Simulation summary

Calculations on ZrNbC<sub>2</sub> [R-3m] with AM05 yield a DOS within ~0.2 eV of E<sub>F</sub> of 0.312 states/eV per atom and a mean Fermi speed of 6.405 10⁵ m/s.
With AM05, we obtain for NiCoO<sub>2</sub> [R-3m] (on the lattice of PtCoO2) a magnetic moment per atom of 0.00 Bohr magnetons per atom.
With LC-ωPBE, we obtain for Ga<sub>6</sub>P<sub>2</sub>AsSb<sub>3</sub> [P3m1] (+2.4% uniaxial strain along [0001]) a calculated minimum direct band gap of 4.380 eV.
Calculations on Pb<sub>3</sub>CdS<sub>2</sub>Se<sub>2</sub> [R3m] with DFT-PBEsol yield a volume of 25.4 Å³ per atom.
With DFT-r2SCAN, we obtain for BaMgZnGa<sub>2</sub> [I-4m2] (-1% uniaxial strain along [110]) a DOS within ~0.2 eV of E<sub>F</sub> of 0.418 states/eV per atom, an E<sub>strained</sub> − E<sub>unstrained</sub> of 0.520 meV per atom and a stress along the uniaxial loading direction (positive for tension) of -0.746 GPa.
Calculations on Na<sub>2</sub>Ga<sub>2</sub>Se<sub>3</sub>Te [C2] with optB88-vdW yield a calculated bandgap of 1.68 eV.
Calculations on Ti<sub>3</sub>InN [Pm-3m] with DFT-PBEsol yield a formation enthalpy of -0.99 eV per atom.
Calculations on YCo<sub>4</sub>Ga [F-43m] with DFT-r2SCAN yield a volume of 14.0 Å³ per atom.
Calculations on ordered Cd<sub>0.75</sub>Zn<sub>0.25</sub>Pt [I4/mmm] with DFT-r2SCAN yield a cell length a of 4.161 Å, a unit-cell edge length c of 15.09 Å, a ρ of 15.04 g/cm3 and a mean nearest-neighbour distance of 2.782 Å.
Calculations on B2 PdCu (-1% biaxial strain in the (111) plane) with DFT-r2SCAN yield a DOS within ~0.2 eV of E<sub>F</sub> of 0.799 states/eV per atom, a mean Fermi speed of 3.513 10⁵ m/s, an E<sub>strained</sub> − E<sub>unstrained</sub> of 2.802 meV per atom and a ⟨σ<sub>∥</sub>⟩ (tension positive) of -3.467 GPa.
With HSE12s, we obtain for Sn<sub>3</sub>S<sub>2</sub>Se<sub>4</sub> [P-3m1] a calculated minimum direct band gap of 1.627 eV.
Calculations on MgCu<sub>4</sub>Al [F-43m] with DFT-r2SCAN yield a volume of 13.3 Å³ per atom.